First-principles data

BiGaSb2S6 (space group R3m) by r²SCAN+D3(BJ) -> mean electron mass 0.33 m_e
Al2GaInP4 (space group Pmm2) by B3PW91 -> calculated smallest direct gap 2.797 eV
Al4SeS5 (space group P1) by GGA-PBEsol -> mean electronic relative permittivity 5.271, long-wavelength refractive index (mean over directions) 2.296
Cu3WMg2 (space group P4/mmm) by GGA-PBEsol -> bulk modulus 116 GPa